Calculated properties

## reaction NH<sub>3</sub>* + Br* → NH<sub>2</sub>* + HBr* on the W(110) surface
r²SCAN+rVV10//rev-vdW-DF2 results
remark: the same calculation in rev-vdW-DF2 missed its lab check; a lower path, on which other bonds change too, may exist
transition-state energy relative to the separately adsorbed reactants: 2.01 eV

## adsorbate-free Mo(110), band of the antisymmetric deformation of CH3 bonded to Si (2 modes per cell) at the reacting site after the step SiMe3(NMe2) → SiMe3* + NMe2*, 1.1 nm² surface cell
r²SCAN+rVV10 results
remark: not checked against measurements; the product may have lower forms
IR intensity per cell from the dynamic dipole normal to the surface: 0.3 km/mol

## amorphous In-Ga-Zn oxide (In:Ga:Zn = 1:1:2), H atom (of a hydroxyl; nearest O at 1.002 and 1.67 Å; its O has Ga at 1.87 Å (which has 4 O), Zn at 1.94 Å (4 O)) at interstitial H (charge -1; as a hydroxyl; nearest metals Ga at 2.3 Å, Zn at 2.4 Å, In at 3.0 Å, Ga at 3.1 Å and In at 3.1 Å)
HSE06 on r²SCAN geometries results
remark: such values missed their lab check, which had only other elements; a learned potential made the glass; it may ionize in a larger cell; metals trap two of the electrons, and in HSE06 such forms are almost never as stable as charge +1
²H quadrupolar coupling constant (C_Q): 0.187 MHz
asymmetry parameter of the nuclear quadrupole interaction: 0.15

## layered hexagonal (held flat) Al0.75Sc0.25N with Hf on 6.25% of the cation sites and compensating vacancies on 2.08% of the cation sites, clamped to the wurtzite phase's (0001) plane at -3% biaxial strain, one quasi-random Al32Sc12Hf3N48 cell
HSE06 on r²SCAN+rVV10 geometries results
remark: this method missed its lab check
calculated bandgap (counting any defect levels): 2.92 eV

## α-cristobalite SiO<sub>2</sub>(101) terminated by 4.9 non-geminal single silanol groups per nm², reaction O-BiCl2* + Sb(SiMe3)3 → O-BiCl(Sb(SiMe3)2)* + SiMe3Cl (ligand swap with a co-reactant; following O-H* + BiCl3 → O-BiCl2* + HCl; the grafted Bi is bonded to one O of the surface), 1.63 nm² supercell
transition-state theory on ωB97M-V//r²SCAN+rVV10 results
remark: not checked against measurements
log10 of the rate constant in s⁻¹ from the adsorbed state at 100 °C: -0.2
log10 of the rate constant in s⁻¹ from the adsorbed state at 200 °C: 2.4
log10 of the rate constant in s⁻¹ from the adsorbed state at 300 °C: 4.1
log10 of the rate constant in s⁻¹ from the adsorbed state at 400 °C: 5.3

## In-Ga-Zn oxide (amorphous, 1:4:1 metal atomic ratio), O atom (bonded to 1 In, 1 Ga and 1 Zn; 2.80 Å from the defect) at interstitial H (charge -1; as H on metal; nearest metals In at 1.9 Å, In at 2.1 Å, Ga at 2.8 Å, In at 3.0 Å and Ga at 3.0 Å)
LAK on r²SCAN geometries results
remark: such values missed their lab check; a learned potential made the glass; usually not the lowest form at this charge
¹⁷O C_Q: 4.51 MHz

## pristine (110) face of NiAl, ordered monolayer of the carboxylic acid C7HF5O2 (R-COOH → RCOO* + ½ H2, R = pentafluorophenyl), coverage 4.33 molecules nm⁻², 2 per surface cell
BEEF-vdW on rev-vdW-DF2 geometries results
remark: not checked against measurements
average reaction energy per adsorbate (uncoated surface and gas as reference, negative = favourable): -1.73 eV
work function of the surface without the monolayer: 4.89 eV

## adsorbate-free Co(0001), N atom (bonded to 2 C) of intact adsorbed 1,2,4-triazole, at a coverage of 1.19/nm²
r²SCAN+rVV10 results
minimum N–C bond length: 1.32 Å
longest N-C bond distance: 1.35 Å
height along the surface normal, measured from the adsorbate-free slab's topmost heavy atom: 4.4 Å

## SiC in F-43m, Mg on Si's site at the C core of the 30° Shockley partial, Burgers vector 1/6⟨112⟩, line along ⟨110⟩, glide plane (111), core structure: glide set, with its core atoms paired along the line, one defect per 12.3 Å of line
HSE06 on r²SCAN geometries results
remark: not checked against measurements
bulk defect level (-1/-2) above E<sub>v</sub>: 1.29 eV

## Ru self-diffusion along the coincidence interface of Ru(0001) with Al-terminated α-Al2O3(0001), matched at 3:1 surface cells, rotated by 30°, Al2O3 strained by -1.6% and -1.6%
PBEsol results
remark: the same calculation in r2SCAN missed its lab check; an idealized interface; the cell's two interfaces act on each other across the thin layer
Ru SIA migration energy along [2-1-10]: 1.57 eV
Ru SIA migration energy along [01-10]: 1.57 eV

## bare Au(111) substrate, ordered monolayer of the sulfonic acid C4H10O3S (R-SO3H → RSO3* + ½ H2, R = butyl)
rev-vdW-DF2 results
remark: this kind of calculation missed its lab check; without the herringbone reconstruction
grafting density giving the lowest per-molecule energy (of 3.43, 3.92 and 4.58): 4.58 molecules/nm²

## Zn_Hf defect in a free-standing 1T-HfS<sub>2</sub> monolayer
r²SCAN+rVV10 results
remark: one charge is never the lowest in HSE06 (negative U); such values missed their lab check
(2+/+) double donor level above the valence band: 0.17 eV
(2+/+) double donor level below the conduction band: 1.45 eV
ε(+2/+1) − E<sub>vac</sub>: -6.54 eV
(+/0) donor level above the valence band: -0.19 eV
(+/0) donor level below the conduction band: 1.81 eV
ε(+1/0) − E<sub>vac</sub>: -6.90 eV

## gaseous MoCl5(AsH3), name: (arsine)pentachloromolybdenum
G0W0@ωB97X-D3(BJ)//ωB97X-D3(BJ) results
remark: not checked against measurements
ionisation energy of occupied level 13, counted from the highest, degenerate levels grouped: 14.8 eV
ionisation energy of occupied level 14, counted from the highest, degenerate levels grouped: 14.8 eV
ionisation energy of occupied level 15, counted from the highest, degenerate levels grouped: 22.2 eV
ionisation energy of occupied level 16, counted from the highest, degenerate levels grouped: 24.4 eV
ionisation energy of occupied level 17, counted from the highest, degenerate levels grouped: 25.2 eV

## Si2N2O in Cmc21, P on Si's site next to P on Si's site, in its lowest form at each charge
DD-r²SCAN results
remark: not checked against measurements
relaxation volume of the defect with charge 0: -1.5 Å³
slope of the defect formation energy versus biaxial strain in the (001) plane (tensile positive) for charge state 0: -27 meV/%
strain derivative of the defect formation energy under uniaxial tension along [100], charge state 0: 53 meV/%

## NbI<sub>5</sub> on the Si-terminated (10-12) surface of NbSi<sub>2</sub> precovered with 9.8 H/nm², supercell area of 1.53 nm²
rev-vdW-DF2 results
remark: the surface itself rearranges; the layer rearranges into a higher form than its reference, and a lower one may exist
net Bader charge of the adsorbate: -0.62 e
work function shift upon adsorption: 0.67 eV
ω<sub>max</sub> of the adsorbate (harmonic): 203 cm⁻¹

## gaseous SeEt2, name: diethylselenium
binary-encounter-Bethe (BEB) theory on G0W0 levels//ωB97X-D3(BJ) results
remark: not checked against measurements
Maxwellian EII rate coefficient at kT_e = 2 eV: 7.5e-16 m³/s
Maxwellian EII rate coefficient at kT_e = 3 eV: 4.9e-15 m³/s
Maxwellian EII rate coefficient at kT_e = 5 eV: 2.7e-14 m³/s
Maxwellian EII rate coefficient at kT_e = 10 eV: 1.3e-13 m³/s

## bare, unpassivated (10-10) GaN, C atom (bonded to H, 2 C and Ru; C-C 1.42 to 1.43 Å, C-Ru 2.13 Å; one of 7 alike) of intact adsorbed RuCp2, at a coverage of 1.01/nm²
PBEsol ΔSCF on r²SCAN+rVV10 geometries results
remark: its lab check passed, but had no case like this; partly dissociated, with a bond stretched by over 18%
C 1s binding energy (referenced to the vacuum level of the adsorbate-free surface, calibrated to one measured line): 289.88 eV

## palladium interstitial in amorphous Ru<sub>50</sub>Zr<sub>50</sub>, relaxed from the largest voids, site-averaged
RPBE on r²SCAN geometries results
remark: not checked against measurements; a learned potential made the glass
solution energy with respect to elemental bulk Pd: -0.65 eV
solution energy at the transition state of the lowest-barrier hop (bulk Pd reference): 0.37 eV

## clean (100) surface of germanium with p(2×2) ordering of buckled dimers, Si atom (in SiH3; bonded to 3 H, and to Ge of the surface) of the adsorbed product of the step SiH3(NiPr2) → SiH3* + NiPr2*, at a coverage of 0.78/nm²
PBEsol ΔSCF on r²SCAN+rVV10 geometries results
remark: not checked against measurements; the product may have lower forms
Si 2p3/2 binding energy shift relative to Si bonded to 3 H and N in gas-phase SiH<sub>3</sub>(NiPr<sub>2</sub>): -1.67 eV

## Wulff-shaped particle of α-PbO2-type (Pbcn) TiO2, water chemical potential of -1.0 eV referenced to the isolated H2O molecule at 0 K, from bulk and surface energies alone
r²SCAN+rVV10 results
remark: this method missed its lab check; probably wrong, as the bulk phases come out in the wrong order
equivalent sphere diameter above which it is more stable than the rutile (P42/mnm) phase (at that phase's density): 8.9 nm

## displacement of 3 H<sub>2</sub>O from [Bi(NO<sub>3</sub>)(H<sub>2</sub>O)<sub>7</sub>]²⁺(aq) by NO<sub>3</sub>⁻(aq) to form [Bi(NO<sub>3</sub>)<sub>2</sub>(H<sub>2</sub>O)<sub>4</sub>]⁺(aq), ligand, in any protonation state: nitrate
ωB97M-V/SMD//B3LYP-D4 with 12 explicit outer waters results
remark: this method missed its lab check; the method's mean absolute error on like measurements is 2.5 log units; a species often fell apart among outer waters; a structure keeps a stray imaginary mode
log10 K<sub>assoc</sub> at T = 25 °C: 2.5
Δ<sub>r</sub>G⦵(25 °C): -14.3 kJ mol⁻¹

## Cu in Fm-3m, #225, randomly placed Ge atoms on Cu sites, concentration of 5.8 per 100 host sites
LDA on PBEsol geometries results
N(E<sub>F</sub>): 0.29 states/(eV atom)

## interstitial-type O defect near the boundary of non-crystalline HfO<sub>2</sub> on non-crystalline InGaZn<sub>4</sub>O<sub>7</sub>, d = 0.1 Å from interface 2 into a-HfO<sub>2</sub>, bonding: 1 O (q = +2), 2 Hf + 1 In (q = -2)
r2SCAN results
remark: one site in one model; shallow levels aren't counted; the defect moves or rebonds away from this site
preferred charge state for a Fermi level at the valence band top of amorphous InGaZn<sub>4</sub>O<sub>7</sub>: 1 e
equilibrium charge state at E<sub>F</sub> = E<sub>C</sub> in a-InGaZn<sub>4</sub>O<sub>7</sub>: -2 e

## the reaction SiH3CH3* → CH3* + SiH3* on Si-terminated CoSi2(111) precovered with 3.4 (EtCp) per nm², 1.49 nm² cell
optB88-vdW//rev-vdW-DF2 results
remark: the same calculation in rev-vdW-DF2 missed its lab check on clean surfaces' barriers; the layer has a lower arrangement that the search missed; only an estimate, as no saddle converged
reaction barrier measured from the adsorbed reactant: 3.29 eV
E<sub>TS</sub> relative to the gas-phase reactant: 2.86 eV

## bilayer ZnCl<sub>2</sub> on HfS<sub>2</sub> (CdI<sub>2</sub>-type, parallel, AbC BcA), stacking sequence read from the bottom up, capital letters denote anions, lattice-matched by strain
rev-vdW-DF2 with spin-orbit coupling results
remark: not checked against measurements
valence-band maximum (VBM) at Γ vs. vacuum above the slab: -6.334 eV
VBM weight on layer 1 from the bottom: 100 %
VBM weight on layer 2 from the bottom: 0.00 %
energy of the conduction band bottom at M with the top-side vacuum level set to zero: -5.327 eV
layer 1 character of the conduction-band minimum (bottom layer = 1): 100 %
layer 2 character of the conduction-band minimum (bottom layer = 1): 0.00 %

## hydroxylated m-HfO<sub>2</sub>(-111) with 2.3 terminal and 2.3 bridging OH groups per nm², reaction O-H* + Sn(NMe2)4 → O-Sn(NMe2)3* + HNMe2 (first ligand exchange), 1.31 nm² supercell
RPBE//r²SCAN+rVV10 results
remark: r2SCAN+rVV10 missed its lab check on barriers; the path ends above the lowest product, and the step's own rise may be far lower
max(E<sub>j</sub> − E<sub>i</sub>) over all states i and later states j of the reaction path, including the desorbed state: 1.30 eV

## gaseous Ag3(C10H10F7N2)3 (C10H10F7N2 has SMILES CC(C)(C)c1cc(C(F)(F)C(F)(F)C(F)(F)F)n[n-]1), from the crystal, s.g. P21/c, 4 f.u./primitive cell, disorder removed (ordered model)
rev-vdW-DF2 results
electric dipole moment: 0.84 D
average Ag–N bond length: 2.072 Å

## a single Ru adatom on monolayer MoSe2
transition-state theory on HSE06//r²SCAN+rVV10 results
remark: the same calculation in r2SCAN+rVV10 missed its lab check on barriers; the prefactor is assumed, and may be tenfold off
per-path rate constant for hopping in the lowest-barrier direction at 25 °C: 0.014 s⁻¹
per-path rate constant for hopping in the lowest-barrier direction at 100 °C: 15 s⁻¹
per-path rate constant for hopping in the lowest-barrier direction at 250 °C: 48000 s⁻¹
per-path rate constant for hopping in the lowest-barrier direction at 400 °C: 4.5e+06 s⁻¹

## wurtzite AlN in P6<sub>3</sub>mc, #186, substitutional zinc impurity at the aluminum site next to an aluminum vacancy defect, lowest-energy structure taken separately for each charge
r2SCAN results
remark: the spin is unsure; not checked against measurements
lowest eigenvalue of the elastic dipole tensor in charge state -1, with the Fermi level at the VBM (positive for lattice expansion): 3.1 eV
elastic dipole P<sub>mid</sub> (intermediate eigenvalue, positive for outward expansion of the crystal), charge -1, E<sub>F</sub> = VBM: 13.1 eV
highest elastic dipole principal value for the defect with charge -1, Fermi level at the top of the valence band (expansion positive): 13.5 eV

## Li at an Cu site in a-Cu<sub>50</sub>Ta<sub>50</sub>, site-averaged
RPBE on r²SCAN geometries results
remark: not checked against measurements; a learned potential made the glass; only 2 sites gave a value; sites were chosen for an easy hop of the host's atom
dopant–vacancy pair binding energy, adjacent Cu vacancy, positive if attractive: 0.03 eV

## HfO<sub>2</sub>/SiO<sub>2</sub> gate stack on Si(110), Hf atom (bonded to 5 O at 1.98 to 2.15 Å; 2.0 Å from the defect's centre; 0.2 Å into the amorphous SiO2 from the SiO2/HfO2 interface nearest the channel's upper face) at an O vacancy (charge 0; 1.5 Å into the amorphous HfO2 from the SiO2/HfO2 interface nearest the channel's upper face) in a stack
r²SCAN ΔSCF on HSE06 geometries results
remark: atoms' shifts narrowly missed their lab check; one small model of the interface; without the defect, a final state kept from drawing electrons into an empty level; a final state kept from drawing electrons into an empty level; the frozen core made Hf's shifts 21% too large in test molecules
Hf 4f core-level shift relative to the same atom in the defect-free structure: -0.62 eV

## SiHCl<sub>3</sub>(ads) → SiHCl<sub>2</sub>(ads) + Cl(ads) on TaSi<sub>2</sub>(10-12) (Si termination, F precoverage 15.7 nm⁻²), supercell area of 1.53 nm²
harmonic transition-state theory on rev-vdW-DF2 results
remark: this method missed its lab check on clean surfaces' barriers; the layer has a lower arrangement that the search missed; the surface itself rearranges; counts from the reactant's rearranged layer; the top may be too high, as its layer is in a higher form than the reactant's; the search may have missed a lower arrangement of the layer; may include a further rebuilding of the surface; further bonds break past the saddle
log10 of the unblocked reaction probability per gas-surface encounter at 300 °C (no blocking by the layer): -24.2